At the HSE06 hybrid DFT level, monoclinic MoPAs(110) [C2/m, monoclinic] (5.9 Å film) (remark: doubtful: it includes the strain energy of another functional's geometry) shows a surface energy of 1.5 J/m^2.